PBEsol on HSE06 geometries gives Al on the Ga site adjacent to a Zn antisite on the Ga site in ZnGaInO4 (No. 10) (Ga and Zn ordered in rows, charge 0, spin 1/2, about Cs symmetry, nucleus: In with 6 O at 2.15 to 2.23 Å, 4.42 Å from the atom with the most spin, mean of 2 alike) (remark: the isotropic part lacks core polarization) an isotropic ¹¹⁵In hyperfine coupling a of -10.2 MHz and an axial ¹¹⁵In hyperfine coupling b (A∥ = a + 2b) of 0.50 MHz.
DD-PBE0 on HSE06 geometries predicts that N on O's site in bixbyite In2O3 (Ia-3) (charge 0, spin 1/2, about C1 symmetry, nucleus: In with 5 O at 2.14 to 2.27 Å and 1 N at 2.18 Å, 2.18 Å from the atom with the most spin) (remark: the isotropic part lacks core polarization) has an isotropic ¹¹⁵In hyperfine coupling a of -158 MHz and an axial ¹¹⁵In hyperfine coupling b (A∥ = a + 2b) of -3.40 MHz.